Calculations on MgI2(0001) (P-3m1) with a Ge2Sb2Te5(0001) (P-3m1) overlayer with r2SCAN+rVV10 with HSE06 band edges yield a valence band offset ΔE_v (positive if lower in the substrate) of 2.24 eV and a conduction band offset ΔE_c (positive if lower in the substrate) of -1.57 eV.